First-principles data

Task: estimate the HSE06+D3(BJ) result for cubic SiF4 (I-43m, cubic) (under 2 GPa).
Answer: theoretical smallest direct gap 11.15 eV

Q: What does r2SCAN give for tetragonal ordered AuCd0.5Zn0.5 (P4/mmm, tetragonal) (relaxed from Cmmm)?
A: The density of states within about 0.2 eV of the Fermi level is 0.222 states/eV per atom.

Q: What does r2SCAN give for tetragonal Ti4Ru2NiAl9 (P4mm, tetragonal) (+3% axial strain in the [001] direction)?
A: The density of states within about 0.4 eV of the Fermi level is 0.641 states/eV per atom, the energy relative to the unstrained cell is 4.690 meV/atom and the uniaxial stress, positive in tension is 3.731 GPa.

Q: What does r2SCAN give for InGaZnO4 (R3m) (+3% biaxial strain in the (11-20) plane, other dimensions held)?
A: The theoretical smallest direct gap is 1.419 eV.
In the lab, unstrained InGaZnO4 (R-3m) shows a band gap of 3.5 eV (single crystal).

Task: estimate the GLLB-SC result for tetragonal ZrSnSe2S2 (P-4, tetragonal) (+2.4% (110) biaxial strain, out-of-plane dimension fixed).
Answer: mean electron effective mass 0.63 m_e

Task: estimate the HLE16 result for RbHg2ScTe4 (I222) (+1.5% shear strain between [010] and [100]).
Answer: mean electron effective mass 1.17 m_e

Task: estimate the HSE06 result for geikielite (MgTiO3) (uniaxial [0001] strain of -4.5%, laterally clamped).
Answer: theoretical band gap 5.31 eV
As measured, unstrained MgTiO3 (R-3) has a band gap of 3.7 eV (298 K).

Task: estimate the PBEsol result for cubic RbLaV2O6 (Fm-3m, cubic).
Answer: volume 11.3 Å³/atom

Q: What does r2SCAN give for tetragonal CrPd3 (I4/mmm, tetragonal) ((001)-plane biaxial strain: -1.6%)?
A: The net magnetic moment is 0.86 μB/atom.

Task: estimate the r2SCAN result for cubic MnTiF6 (Fm-3m, cubic).
Answer: bulk modulus 83 GPa

Task: estimate the PBEsol result for monoclinic Pt2NiAgCo8 (P2/m, monoclinic) (-2% axial strain in the [010] direction).
Answer: lattice constant a 5.191 Å, lattice constant b 3.491 Å, lattice constant c 8.225 Å, density 12.04 g/cm³, mean distance to the nearest neighbour 2.464 Å and shortest distance from Ag to its first shell of neighbours 2.595 Å

Q: What does PET-OMAD-S (machine-learned potential) give for tetragonal MgHgGe2P4 (I-4, tetragonal)?
A: The elastic constant C44 is 41.60 GPa, the Poisson's ratio (Hill average) is 0.304, the longitudinal speed of sound in a polycrystal is 4.915 km/s, the transverse speed of sound in a polycrystal is 2.607 km/s and the elastic Debye temperature is 309.8 K.